an O vacancy with added F near the interface of amorphous SiO2 on amorphous InGaZnO4 (0.7 Å into the amorphous InGaZnO4 from interface 2) was studied in DFT (r2SCAN) (remark: one site in one model; a lower structure may be missing; not checked against measurements), where its binding energy (positive if bound) relative to interstitial F 3.8 Å into the amorphous SiO2 (Fermi level at mid-gap of amorphous InGaZnO4) equals 2.22 eV and its binding energy (positive if bound) relative to interstitial F 3.8 Å into the amorphous SiO2 (Fermi level at the CBM of amorphous InGaZnO4) equals 2.22 eV.